First-principles data

HSE06+rVV10 on r2SCAN+rVV10 geometries predicts that single Ga atom on free-standing monolayer 1H-MoSe2 with a V_MoSe3 vacancy complex (one Mo and three neighbouring Se, cut from the upper face) (where the adatom comes to rest from above, 2D periodic sheet model with 77 atoms) has a HOMO level, with the atom-side vacuum level as zero of -5.48 eV and an absolute LUMO level on the vacuum scale, atom side of -4.42 eV.